Computed values

[r2SCAN+rVV10] ordered In₀.₇₅Al₀.₂₅As (space group P4̄3m), Gd substitutional on In (Gd_In), alloy with an ordered atomic arrangement: Bader charge of the Gd atom in charge state 0 = 1.70 e